Calculated properties

Q: What does GGA-PBEsol give for VReS2Te2 (space group Pm)?
A: The DOS near E_F (about ±0.4 eV) is 0.493 states/eV per atom.

Q: What does HSE06@PBE give for Na4Au2SbAs (space group Amm2)?
A: The calculated bandgap energy is 0.7 eV.

Q: What does GFN1-xTB (tight binding) give for ordered Ge0.25Si0.75 (space group P3m1, No. 156) ((10-10) plane strained biaxially by +2%)?
A: The energy relative to the unstrained structure is 8.756 meV atom⁻¹ and the ⟨σ_∥⟩ (tension positive) is 3.006 GPa.

Q: What does PET-OMAD-S (machine-learned potential) give for GeBiSbTe4 (space group I-4m2, No. 119)?
A: The volume per atom is 31 Å^3/atom.